At the r2SCAN level, Nb substituting for V (site 1 of 2) in CaV3Sb4 [Fmmm] (1 in 12) shows a density of states within about 0.4 eV of the Fermi energy of 0.743 states/eV per atom.
According to r2SCAN, a (100) film of CaAl2Se4 (about 7 Å thick (on the ordered crystal's own axes), with S for the outermost Se) has an ionisation energy of 6.65 eV.
According to PBEsol, Sc2Al4As5Se [C2] has a ρ of 4.745 g/cc, a mean nearest-neighbor separation of 2.614 Å, a lattice parameter along the a axis of 6.571 Å, a unit-cell edge length b of 11.29 Å, a c of 6.573 Å and a conventional unit-cell parameter β of 110.8 degrees.
At the PET-OMAD-S (machine-learned potential) level, Pt2ZnGe2 [P-3m1] shows a c44 of 37.08 GPa, a Poisson's ratio (Voigt–Reuss–Hill average) of 0.386, an aggregate compressional wave velocity VP of 3.841 km s⁻¹, a polycrystalline transverse sound velocity of 1.655 km s⁻¹ and an elastic-constant Debye temperature TD of 218.2 K.
According to r2SCAN+rVV10, MnPd2O6 [P-31m] has a ΔHf of -0.97 eV per atom.
At the r2SCAN+D3(BJ)-ATM+SOC level, PtGaGe [F-43m] shows a density of states within about 0.4 eV of the Fermi energy of 0.290 states/eV per atom.
At the r2SCAN level, the (110) surface of Nb5Mo4Ru [P4/mmm] (4.5 Å film) shows a mean nearest-neighbor separation of 2.588 Å, a film thickness (nucleus to nucleus) of 2.153 Å and a shortest interatomic distance of 2.542 Å.
According to r2SCAN+rVV10, the point defect Au_Ti (site 2 of 2) in D024 TiPd3 (substituted fraction x = 1/12) has a density of states within about 0.4 eV of the Fermi energy of 0.340 states/eV per atom.
According to PBEsol, the point defect Mo_V (site 3 of 3) in HfV3In2C2 [P3m1] (substituted fraction x = 1/12) has a substitution energy of 0.50 eV.
At the HSE06 level, Ca2AuP [Cm] shows a calculated VBM–CBM gap of 0.88 eV.
At the optPBE-vdW level, a film, in (11-20) orientation, of KIrF6 (~8 Å thick, indexed on the ordered crystal's axes, outermost F replaced by Br) shows a calculated VBM–CBM gap of 0.29 eV.
According to WC, a (110)-oriented surface of Al2CS [I-42d] (8.9 Å thick film) (remark: doubtful: it includes the strain energy of another functional's geometry) has a surface energy σ of 1.61 J/m2.
According to LDA, a (11-20)-oriented surface of ordered Mg0.5Cd0.5S0.75Te0.25 [P3m1] (4.2 Å thick film) (remark: doubtful: it includes the strain energy of another functional's geometry) has a surface energy σ of 0.45 J/m2.
According to PBEsol, a (110)-oriented surface of ordered Mg0.5Zn0.5Hf0.5Zr0.5 [P4mm] (10.9 Å thick film) has a work function φ of 3.84 eV.
At the PBEsol level, a (001)-oriented surface of Zr2Ni7 [C2/m] (17.9 Å thick film) shows a work function φ of 4.95 eV.
According to r2SCAN+D3(BJ), the neutral point defect V_Se (site 2 of 5) in ordered Zr0.2Ti0.8Se2 [P-3m1] (periodic cell with 45 atoms) has a mean outward relaxation of the nearest neighbours around the defect of 0.325 Å and a maximum displacement of a host atom from its unrelaxed position of 0.354 Å.
At the HSE06 level, a (101)-oriented surface of FeCo3Ga2 [P4/mmm] (8.1 Å thick film) shows a density of states within about 0.2 eV of the Fermi energy of 0.294 states/eV per atom, a spin polarisation near the Fermi level of -0.48 % and a max. atomic spin moment ms of 3.368 Bohr magnetons.
At the r2SCAN+SOC level, ZrTaSi [I4/mmm] shows an average volume per atom of 18.1 Å3/atom.
At the DD-RSH-CAM+SOC level, the point defect In_Ga (site 1 of 2) in Ga3Al4N7 [R-3m] (11.1% In doping) shows a calculated largest eigenvalue gap in the neighborhood of the Fermi level of 4.615 eV and a calculated ε(lowest unoccupied) − ε(highest occupied) of 4.615 eV.
According to r2SCAN, a film, in (110) orientation, of Sr4Mg3Ag (~11 Å thick, indexed on the ordered crystal's axes, outermost Sr replaced by Eu) has a work function φ of 2.84 eV.
At the DSH level, the point defect Br_Se (site 2 of 4) in In2GaSe2S [P3m1] (substituted fraction x = 1/16) (remark: doubtful) shows a calculated largest eigenvalue gap in the neighborhood of the Fermi level of 0.589 eV, a total spin moment ms of the cell of 0.500 Bohr magnetons and a max. atomic spin moment ms of 0.031 Bohr magnetons.
At the HISS level, Sc2HfIr9 [P4/mmm] shows a density of states within about 0.4 eV of the Fermi energy of 0.604 states/eV per atom.
As measured, bulk YS (Fm-3m) has a band gap of 0 eV (a metal, no gap). At the r2SCAN+SOC level, a (001)-oriented surface of B1 YS (8.2 Å thick film) shows a calculated VBM–CBM gap of 0.00 eV.
According to r2SCAN+rVV10, the point defect Al_Ga in Zr5Co2Ga [I4/mcm] (substituted fraction x = 1/4) has a density of states within about 0.4 eV of the Fermi energy of 1.003 states/eV per atom.
According to r2SCAN, Mg2RuGa [P6_3/mmc] has a lattice parameter along the a axis of 4.326 Å, a c of 8.633 Å, a ρ of 5.207 g/cc, a mean nearest-neighbor separation of 2.679 Å and a shortest interatomic distance of 2.498 Å.
According to r2SCAN, AgAu3Sb [C2/c] has a calculated VBM–CBM gap of 0.00 eV.
At the DD-r2SCANH level, the neutral point defect V_Ca in Ca2BiTaO6 [R-3] (periodic cell with 30 atoms) shows a calculated ε(lowest unoccupied) − ε(highest occupied) of 2.261 eV.
According to PBEsol+DMFT, Mn substituting for Cr in Cr2Rh [Fd-3m] (1 in 16) has a largest screened d-shell local moment in the paramagnetic phase of 0.643 Bohr magnetons and a largest instantaneous d-shell magnetic moment of 2.081 Bohr magnetons.
According to PBEsol, the (11-20) surface of Hg2Zn3Se2Te3 [R3m] (6.5 Å film) has an electron affinity of 4.15 eV.
At the r2SCAN+D3(BJ) level, the neutral point defect V_S (next to 1 Be, 1 Cd and 2 Zn) in Be2Cd2Zn3S7 [Cm] (supercell size: 42 atoms, reference: pure elements) shows a formation enthalpy of 3.78 eV.
According to SevenNet-0 (machine-learned potential), Ru3Ni [P-6m2] has a bulk modulus B of 292 GPa.
According to PBEsol, the neutral point defect V_Rb in ferroelectric RbH2PO4 [Fdd2] (supercell size: 32 atoms, reference: pure elements) has a formation enthalpy of 5.46 eV.